hydroxylated α-cristobalite SiO2(101) (4.9 single silanols/nm²), bis(ethylcyclopentadienyl)ruthenium adsorbed on a full inhibitor layer of (dimethylamino)trimethylsilane (bound by SiMe3(NMe2) + H* → SiC3H9* + C2H7N; 2.5 per nm²), less one molecule per cell,, 1.63 nm² cell by transition-state theory on HSE06-D3(BJ)//r²SCAN+rVV10 (remark: not checked against measurements; with estimated vibrations) → Arrhenius activation energy of molecular desorption (250 °C) 0.77 eV, log10 of the rate constant of molecular desorption in s⁻¹ (150 °C) 9.0, log10 of the rate constant of molecular desorption in s⁻¹ (250 °C) 10.8, log10 of the rate constant of molecular desorption in s⁻¹ (350 °C) 12.0